First-principles data

- SnGeSi5C5 in Cm: r2SCAN (remark: doubtful: the cell and its end members may not have kept one structure) ΔE_mix vs. Cm Ge2Si5C5 and Cm Sn2Si5C5 -29.67 meV atom⁻¹